At the hybrid DFT (HSE06) level, orthorhombic Cr2B (under uniaxial strain of +4.5% in the [100] direction) shows a near-Fermi-level density of states (DOS, window half-width ≈ 0.4 eV) of 0.476 states/eV per atom, a strain energy of 26.39 meV per atom and a uniaxial stress σ (positive in tension) of 20.25 GPa.
At the DFT (PBEsol) level, LuFeNO (space group P4/mmm) (spins up-up-down-down) shows a near-Fermi-level density of states (DOS, window half-width ≈ 0.4 eV) of 0.581 states/eV per atom, a largest single-site spin moment (m_max) of 3.176 Bohr magnetons and a total energy with respect to the ferromagnetically initialised state of -23.67 meV per Fe atom.